An S atom (bonded to 3 Co of the surface) of reacted SOCl2 (split into S (on Co), O (on Co) and 2 × Cl (on Co)) on bare Co(0001) (coverage 1.19 per nm²) was studied in r²SCAN+rVV10 (remark: other products may be lower), where its minimum S–Co bond distance to the substrate equals 2.18 Å, its longest adsorbate–surface S–Co bond equals 2.21 Å and its Δz above the uppermost heavy atom of the adsorbate-free surface equals 1.7 Å.